wurtzite AlN [P63mc], vacancy of Al next to a vacancy of N, charge +3, spin 3/2, about Cs symmetry, nucleus: Al with 4 N at 1.89 to 1.90 Å, 2.84 Å from the atom with the most spin; HSE (remark: a state with opposed spins is lower; the ground state is unsure; the isotropic part lacks core polarization); smallest-magnitude principal value of the ²⁷Al hyperfine tensor 2.24 MHz; intermediate-magnitude principal value of the ²⁷Al hyperfine tensor 2.25 MHz; largest-magnitude principal value of the ²⁷Al hyperfine tensor 2.81 MHz
α-Al2O3 [R-3c], Si_Al, charge 0, spin 1/2, about C3 symmetry, nucleus: Al with 6 O at 1.80 to 1.98 Å, 3.7 Å from the atom with the most spin, mean of 3 alike; HSE (remark: this charge is never the stable one; the isotropic part lacks core polarization); smallest-magnitude principal value of the ²⁷Al hyperfine tensor 10.4 MHz; intermediate-magnitude principal value of the ²⁷Al hyperfine tensor 11.1 MHz; largest-magnitude principal value of the ²⁷Al hyperfine tensor 13.4 MHz